Calculated properties

compound & space group & case & method & remark & result \\
\hline
the reaction Cu(Me-amd)* + H* → Cu* + HMe-amd* on Al-terminated θ-CuAl2(001) precovered with 16.4 H per nm² & - & 1.46 nm² cell, HMe-amd: N,N'-dimethylacetamidine, Me-amd: N,N'-dimethylacetamidinate & harmonic transition-state theory on rev-vdW-DF2 & this method missed its lab check on clean surfaces' barriers; the surface itself rearranges; the layer rearranges into a higher form than its reference, and a lower one may exist; an adsorbed state may be short-lived; it may split as it lands; the barrier may be too high, as the path starts above the reactants' lowest state; the search may have missed a lower arrangement of the layer; may include a further rebuilding of the surface; a lower path, on which other bonds change too, may exist; the barrier may be too low, as DFT didn't follow the whole path; DFT didn't follow the whole path; may be too fast, as any rise to the separated fragments isn't counted & log10 of the forward rate constant in s⁻¹ (200 °C, per site at unit coverages) -12.5; log10 of the forward rate constant in s⁻¹ (300 °C, per site at unit coverages) -7.9; log10 of the forward rate constant in s⁻¹ (400 °C, per site at unit coverages) -4.8 \\
HfF4(100) & - & ligand transfer F* + AlCl(CH3)2 → CH3* + AlFCl(CH3), which hands CH3 to a top Hf atom (originally bonded to 6 F; already with 2 CH3 in place of as many F), 1.52 nm^2 surface supercell & r2SCAN+rVV10 & - & zero-point correction to the activation barrier (from the adsorbed state) 0.00 eV; zero-point correction to the transition-state energy (relative to the separated reactants) 0.06 eV; zero-point correction to the adsorption energy before reaction 0.06 eV \\
prereaction adduct in the vapor-phase silylation MoI4 + SiHCl3 → Mo(SiCl3)I3 + HI & - & on the triplet surface & ωB97X-D3(BJ) & - & H-I distance (bond that the reaction forms) 3.37 Å; H-I Mayer bond order (bond that the reaction forms) 0.00 \\
a-GaZnO (Ga:Zn = 2:1) & - & Ga atom (bonded to 4 O; to 5 O without the defect; 2.28 Å from the defect) at an O vacancy (charge +2; the missing O was bonded to 2 Ga and 1 Zn; nearest metals Ga at 2.3 Å, Zn at 2.3 Å, Ga at 2.4 Å, Ga at 3.1 Å and Ga at 3.4 Å) & HSE06 on r2SCAN geometries & such values missed their lab check; a learned potential made the glass & quadrupole coupling C_Q of ⁷¹Ga -20.6 MHz \\
wurtzite GaN with In on 8.33% of the cation sites & - & (0001) film at +3% biaxial strain, one quasi-random Ga44In4N48 cell, lowest unconstrained path found for polarization reversal in 48 formula units & HSE06 on r2SCAN+rVV10 geometries & - & computed band gap (at the transition state) 2.52 eV \\
Si3H8* dissociation to SiH3SiHSiH3* + H* over Br-precovered (8.8 nm⁻²), Si-terminated C54-TiSi2(111) & - & cell cross-section 1.36 nm^2 & RPBE//rev-vdW-DF2 & the surface itself rearranges; the layer rearranges into a lower form than its reference; it may split as it lands; the layer has a lower arrangement that the search missed; counts from the reactant's rearranged layer; the top may be too high, as its layer is in a higher form than the reactant's; the search may have missed a lower arrangement of the layer; may include a further rebuilding of the surface; the layer is metastable; the reactant is unbound in this method, so this means little & activation barrier from the adsorbed reactant 3.41 eV \\
gaseous SiH3(CH2SiMe3) & - & name: (trimethylsilylmethyl)silane & binary-encounter-Bethe (BEB) theory on Hartree-Fock orbitals with an ωB97M-V threshold & this method missed its lab check & peak total electron-impact ionization cross section 18.7 Å² \\
gaseous MoO2Cl2(thf) & - & name: dichlorodioxo(tetrahydrofuran)molybdenum & binary-encounter-Bethe (BEB) theory on G0W0 levels//ωB97X-D3(BJ) & not checked against measurements & total electron-impact ionization cross section at 100 eV 25.7 Å²; total electron-impact ionization cross section at 200 eV 20.9 Å²; total electron-impact ionization cross section at 500 eV 12.5 Å²; total electron-impact ionization cross section at 1000 eV 7.64 Å² \\
third transition state in the aqueous cleavage of the Si-Si bond of SiH(OH)2-SiH3 (a cluster model of silicon) by F⁻ with NH4⁺ & - & 3 further explicit waters, etchant at 1 mol/L, its parts already together, associative path; at this point: H transfer & ωB97M-V/SMD//B3LYP-D4 & - & intrinsic atomic orbital charge on the central Si 1.71 e; intrinsic atomic orbital charge on the leaving Si -0.09 e \\
isolated slab with 6 metal-atom layers built from bulk ferroelectric Pca21 ZrO2 in the (111) orientation & - & P along c, adsorption of 1 OH⁻ on the P+ surface and 1 H⁺ on the P− surface per 46 Å² & PBEsol on r2SCAN+rVV10 geometries & not checked against measurements & surface energy (mean of both faces, relative to the crystal and free H2O at 0 K) 0.93 J/m2; energy relative to the bulk monoclinic (P21/c) phase and free H2O at 0 K 273.9 meV per cation; energy of the crystal that it was cut from relative to the bulk monoclinic (P21/c) phase 52.3 meV per cation; energy change from the bare film (per pair of charges put on the faces, taking up H2O, negative if favorable) -2.216 eV \\
bare alpha-Al2O3 (0001) & - & C atom (bonded to O and Co, and to O of the surface) of intact adsorbed dicobalt hexacarbonyl tert-butylacetylene, coverage 0.73 × 10¹⁴ cm⁻² & r2SCAN ΔSCF on r2SCAN+rVV10 geometries & not checked against measurements; a bond of the surface opens; less sure, as electrons probably drifted into a level that the hole pulls down & core-level C 1s binding-energy shift (relative to C bonded to O and Co in gaseous CCTBA, a mean over 6 such atoms) 0.04 eV; final-state (screening) part of the C 1s shift (relative to C bonded to O and Co in gaseous CCTBA, a mean over 6 such atoms) -1.20 eV \\
adsorbate-free monoclinic HfO2(001) surface after reconstruction & - & recoil ejection of O from the surface, 1.06 nm² slab at 0 K, O launched along the outward normal from 2.13 Å below the top atom, 4 bonds to substrate Hf & PBEsol on r2SCAN geometries & not checked against measurements & frozen-atom removal energy (to take neutral O far away with every atom frozen) 9.89 eV \\
vacant O site in amorphous In–Ga oxide (In:Ga = 2:1) & - & mean value over the sites & DD-PBE0 + transition-state theory with r2SCAN prefactors & a learned potential made the glass; not checked against measurements; leaves out hops that are too fast for the theory, which lowers the mean & log10 of the lowest-barrier hop's rate per second (charge +2, the vacancy moves, at 100 °C) 5.0 \\
SiH2Cl2 adsorbed on Si-terminated CoSi2(111) precovered with 3.4 acac per nm² & - & 1.49 nm² cell, acac: acetylacetonate & RPBE//rev-vdW-DF2 & the same calculation in rev-vdW-DF2 missed its lab check on clean surfaces; the surface itself rearranges; the layer rearranges into a lower form than its reference; an adsorbed state may be short-lived; the layer has a lower arrangement that the search missed; the clean surface's cell may differ in width & change in adsorption energy from the clean surface (positive if weaker) -0.06 eV \\
palladium monosilicide (PdSi) & Pnma, no. 62 & substrate-free layer, 0.17 nm thick, parallel to the (010) plane, thickness of 1 atomic plane & DFT-r2SCAN & not checked against measurements; as cut, the layer is separate chains rather than a bonded sheet; partly reconstructed from the ideal cut & excess energy over the bulk crystal (0 K) 1.740 eV/atom; excess energy per nominal surface area (0 K) 1.63 J/m² \\
wurtzite Al0.75Sc0.25N in which Si replaces 4.17% of the cations and C replaces 4.17% of the anions & - & zero stress, single Al34Sc12Si2C2N46 SQS, homogeneous polarization switching via the nonpolar h-BN-like phase & r2SCAN+rVV10 & this method missed its lab check; real films switch at far lower fields & intrinsic coercive field from the path's steepest slope (forward) 17.1 MV/cm; intrinsic coercive field from the path's steepest slope (backward) 16.0 MV/cm \\
ordered AlSb0.125As0.875 & F-43m, no. 216 & substitutional sodium on the aluminum site (Na_Al), site 16e of an ordered alloy, 4 As neighbours, ⟨d⟩ = 2.48 Å & DFT-HSE06 & - & emission width at 300 K (electron capture at charge -1) 0.27 eV \\
GaP (F-43m) with Be on 6.25% of the Ga sites (1.5×10²¹ cm⁻³) & - & periodic array of neutral dopants, at the undoped r2SCAN lattice, no spin-orbit coupling & DFT-r2SCAN & not checked against measurements & Fermi level below the valence band edge (undoped host with as many holes in jellium) 0.333 eV \\
free-standing 6-cation-layer (10-11) slab of hexagonal P-3m1 La2O3 & - & 3 HF adsorbed per side per 55 Å², (2×1) surface unit cell, indices of the 3.9 × 3.9 × 6.1 Å bulk cell & r2SCAN+rVV10 & not checked against measurements; sensitive to the arrangement of H & magnitude of the difference between its faces' vacuum levels 0.01 eV; change in ionisation energy from the bare film (from the bulk band edge, mean of both faces) 3.90 eV \\
heavily doped InSb (F-43m) with 3.12% substitution of In by Mg ([Mg] = 4.5×10²⁰ cm⁻³) & - & periodic dopant array, charge state q = 0, cell fixed to the undoped r2SCAN+rVV10 lattice, no SOC & DFT-r2SCAN & not checked against measurements & dopant scattering potential for holes (rms matrix element times cell volume, between states 0.48 Å⁻¹ apart and 0.25 eV from the band edge) 21 eV Å³ \\
O vacancy with added H and OH near the interface of nitrided SiO2 on the polar faces of 4H-SiC & - & interface 1, 4H-SiC(0001) (Si face) against nitrided a-SiO2, site 0.9 Å into the SiO2 & DFT-HSE06 & one site in one model; a lower structure may be missing; not checked against measurements & passivation reaction energy (negative if exothermic) exchanging atoms with H2 molecules and O2 molecules (Fermi level at mid-gap of 4H-SiC) -4.42 eV; passivation reaction energy (negative if exothermic) from H2O (Fermi level at mid-gap of 4H-SiC) -1.80 eV \\
amorphous InGaZnO4 & - & Ga atom (bonded to 4 O and 1 H; to 4 O without the defect; 1.83 Å from the defect) at an O vacancy holding one H (charge -1; as H on metal; the missing O was bonded to 2 Ga and 1 Zn; nearest metals Ga at 1.4 Å, Zn at 1.9 Å, Ga at 2.3 Å, Ga at 3.0 Å and Zn at 3.4 Å) & DFT-r2SCAN & such values missed their lab check; a learned potential made the glass; it may ionize in a larger cell; metals trap two of the electrons, and in HSE06 such forms are almost never as stable as charge +1; the sign means little, as η is near 1 & quadrupole coupling C_Q of ⁷¹Ga 12.3 MHz; field-gradient asymmetry η 0.91 \\
single Al atom adsorbed at the B step edge (triangular microfacet) of Re(0001) & - & - & transition-state theory on r2SCAN+rVV10 & this method missed its lab check on barriers; the prefactor is assumed, and may be tenfold off & rate per path of descending the step by exchange (25 °C) 0.0025 s⁻¹; rate per path of descending the step by exchange (100 °C) 2.8 s⁻¹; rate per path of descending the step by exchange (250 °C) 8400 s⁻¹; rate per path of descending the step by exchange (400 °C) 720000 s⁻¹ \\
vacancy-mediated diffusion of substitutional Mo paired with a vacancy on the Al sublattice along the Σ3 (112)[1-10] symmetric tilt boundary of CsCl-type IrAl & - & - & RPBE & not checked against measurements; not relaxed in its magnetic state & segregation energy from the same defect in bulk IrAl (negative if bound) -0.62 eV \\